Computed values

1. CoRa3N3 in P6_3/m: r2SCAN states at Fermi level with spin-orbit coupling 0.59 per eV per atom
2. AuCo4Se8 in F-43m: r2SCAN states at Fermi level with spin-orbit coupling 0.57 per eV per atom
3. HfScGe4 in Amm2: r2SCAN states at Fermi level with spin-orbit coupling 0.26 per eV per atom
4. SnLaBa in I4/mmm: r2SCAN states at Fermi level with spin-orbit coupling 0.49 per eV per atom
5. La5Au2Ge2 in Cmce: r2SCAN states at Fermi level with spin-orbit coupling 0.77 per eV per atom
6. Ir12Ba2Si7 in P-6: r2SCAN states at Fermi level with spin-orbit coupling 0.45 per eV per atom
7. FePdPtZn in I-4m2: r2SCAN states at Fermi level with spin-orbit coupling 0.31 per eV per atom
8. MnPd7Sb2As2 in I4/mmm: r2SCAN states at Fermi level with spin-orbit coupling 0.38 per eV per atom
9. NiSbTe in Pmn2_1: r2SCAN states at Fermi level with spin-orbit coupling 0.58 per eV per atom
10. CuHf2Ge in P2_1/m: r2SCAN states at Fermi level with spin-orbit coupling 0.73 per eV per atom
11. Hg5Ra in P6/mmm: r2SCAN states at Fermi level with spin-orbit coupling 0.38 per eV per atom
12. Ta2AuS6 in C2/m: r²SCAN+rVV10 states at Fermi level with spin-orbit coupling 0.24 per eV per atom
13. U3AgK4S8 in R-3m: r²SCAN+rVV10 states at Fermi level with spin-orbit coupling 0.27 per eV per atom
14. CaAg2Bi2 in P21/m: r²SCAN+rVV10 states at Fermi level with spin-orbit coupling 0.25 per eV per atom
15. AuTi6As2 in P-62m: r2SCAN states at Fermi level with spin-orbit coupling 0.64 per eV per atom
16. AlV6Sb in Pm-3: r2SCAN states at Fermi level with spin-orbit coupling 1.05 per eV per atom
17. SnGaCu2Te4 in I-42m: r²SCAN+rVV10 states at Fermi level with spin-orbit coupling 0.33 per eV per atom
18. Au2PtBa8 in C2/m: r2SCAN states at Fermi level with spin-orbit coupling 0.99 per eV per atom
19. VWMo in C2/m: r2SCAN states at Fermi level with spin-orbit coupling 0.51 per eV per atom
20. NbW3 in P4/mmm: r2SCAN states at Fermi level with spin-orbit coupling 0.37 per eV per atom, cohesive energy with spin-orbit coupling 7.33 eV/atom
21. Pt12PdNi3 in P4/mmm: r2SCAN states at Fermi level with spin-orbit coupling 1.35 per eV per atom
22. Sc2MgCBi in P4/mmm: r2SCAN states at Fermi level with spin-orbit coupling 0.37 per eV per atom
23. IrSr3Sb3 in C2/m: r²SCAN+rVV10 states at Fermi level with spin-orbit coupling 0.45 per eV per atom
24. Hf2FeGa3 in P63/mmc: r2SCAN states at Fermi level with spin-orbit coupling 0.46 per eV per atom
25. Zr4Nb2Au3C3 in C2/c: r2SCAN states at Fermi level with spin-orbit coupling 0.56 per eV per atom
26. Al5AuPtLa in Imm2: r2SCAN states at Fermi level with spin-orbit coupling 0.29 per eV per atom
27. Bi3Te4 in R-3m: r²SCAN+rVV10 states at Fermi level with spin-orbit coupling 0.46 per eV per atom
28. ScHfZr in I4mm: r2SCAN states at Fermi level with spin-orbit coupling 1.46 per eV per atom, cohesive energy with spin-orbit coupling 5.12 eV/atom
29. Ta3Y2Si4 in P2_1/c: r2SCAN states at Fermi level with spin-orbit coupling 0.40 per eV per atom, cohesive energy with spin-orbit coupling 6.28 eV/atom
30. Ta3AuC2 in P63/mmc: r2SCAN states at Fermi level with spin-orbit coupling 0.30 per eV per atom
31. Ga3Hf5S in P6_3/mcm: r2SCAN states at Fermi level with spin-orbit coupling 0.53 per eV per atom
32. GaAuLa in Imm2: r2SCAN states at Fermi level with spin-orbit coupling 0.42 per eV per atom